RPA@r2SCAN predicts that RbAgC2 (space group P4/mmm) has an E_f of 0.3 eV per atom.

LDA predicts that Zn2AgKF6 (space group P4/mmm) (remark: doubtful: it includes the strain energy of another functional's geometry) has an E_f of -2.3 eV per atom.